First-principles data

Calculations on a neutral Ga-site vacancy (next to 6 Ru and 3 Sc) in ScRuGa (space group No. 189) (supercell of 27 atoms) with HSE yield a N(E) within ~0.4 eV of E_F of 0.426 states/eV per atom.